monoclinic HfO2 [No. 14], rhodium on the hafnium site, net spin moment: 3 μB for charge +2, 2 μB for charge +1 by DD-r2SCAN (remark: the same atoms are lower as another defect; the spin is unsure; a lower electronic state was found; the host also self-traps holes; from an extrapolated curve; such barriers missed their lab check, and real ones can be far lower) → classical thermal barrier for hole capture from the 1D configuration-coordinate model, starting charge state +1 0.02 eV, Marcus barrier for hole capture in charge state +1 0.03 eV